DFT results

the reaction N2H4* → NH2NH* + H* on Ir(211) precovered with 1.6 (EtCp) per nm² (1.82 nm² cell) was studied in harmonic transition-state theory on rev-vdW-DF2 (remark: this method missed its lab check on clean surfaces' barriers; any barrier to entering the layer is left out), where its log10 of the reaction probability per collision from the gas (300 °C, if the layer doesn't block it) equals 0.0.